First-principles data

One impact of a neutral 25 eV Br atom on restructured variant of non-crystalline Si3N4 carrying both NH and F (impinging along the normal, aimed 0.1 Å from the highest Si, with the line 0.69 Å from an F atom 0.6 Å over the top and 0.10 Å from an Si atom 0.8 Å under the top, surface at 0 K, depths below the host's highest atom (above it negative)) was studied in r2SCAN molecular dynamics (remark: one trajectory, not a mean; a learned potential made the glass), where its slab KE at t = 1.2 fs equals 0.00 eV, its slab KE at t = 9.3 fs equals 0.00 eV, its slab KE at t = 17.4 fs equals 0.01 eV, its slab KE at t = 25.5 fs equals 0.83 eV, its slab KE at t = 29.2 fs equals 2.93 eV and its slab KE at t = 35.3 fs equals 8.24 eV.

Within r2SCAN molecular dynamics, one impact of a neutral 25 eV Ar atom on H-terminated Si(110) (one H per surface Si atom) (normal incidence, impact parameter 1.30 Å to H (1.2 Å above the top) and 1.31 Å to Si (at the top), slab at 0 K, depths below the host's highest atom, negative above it) (remark: one trajectory, not a mean) is found to have a slab KE at t = 365.3 fs of 7.63 eV and a slab KE at t = 406.2 fs of 6.83 eV.

One impact of a neutral 50 eV Ar atom on amorphous SiO2 with 1.4 free OH per nm² (incident at 30° from the normal, on a line that passes 1.65 Å from O 0.6 Å below the top and 1.90 Å from Si 1.2 Å below the top, slab at 0 K, depths below the host's highest atom, negative above it) was studied in r2SCAN molecular dynamics (remark: one trajectory, not a mean; a learned potential made the glass), where its slab KE at t = 26.7 fs equals 2.80 eV, its slab KE at t = 31.2 fs equals 2.67 eV, its slab KE at t = 53.6 fs equals 3.52 eV, its slab KE at t = 60.5 fs equals 12.25 eV, its slab KE at t = 96.5 fs equals 17.84 eV and its slab KE at t = 240.5 fs equals 14.17 eV.